Computed values

[r2SCAN+U+rVV10] V3TeBr4Cl3 in P1: m_h* (∥ layers) = 6.1 m₀, hole density-of-states effective mass = 4.4 m₀, effective DOS N_v (T = 300 K) = 2.4e+20 cm^-3, valence-band separation E_v1 − E_v2 within the VBM spin channel = 0.13 eV, energy separation between the spin-up and spin-down valence-band maxima = 0.32 eV